Calculated properties

TiN (I4/mmm), F substituting for N, under +0.75% of biaxial strain in the (001) plane, 1 in 16; DFT (r2SCAN); average DOS within approximately ±0.4 eV of the Fermi level: 0.400 states/eV per atom
indium antimonide (InSb), (110) surface, 4.6 Å thick film; HSE03; electron affinity (EA): 3.58 eV; vs measured: electron affinity = 4.59 eV (single crystal, (110) face, photoelectric threshold minus gap)
ZrPt2Se2S4, sheet; DFT-PBE; direction-averaged hole mass m_h (harmonic mean): 1.358 m0; enthalpy of mixing from the two-dimensional end members Zr₃Se₂S₄ and Pt₃Se₂S₄ of the same structure type: 68.44 meV atom⁻¹
SnSiO4 (Cmmm), Zr substituting for Sn, under +2% of biaxial strain in the (001) plane ({001} on the underlying tetragonal axes), 1 in 4; DFT-PBEsol; length of lattice vector a: 6.400 Å; b-axis length: 6.564 Å; unit cell dimension c: 2.923 Å; mean dopant–neighbour distance over the 6 closest atoms: 2.069 Å; atomic volume change ΔΩ/Ω_0: 0.122 %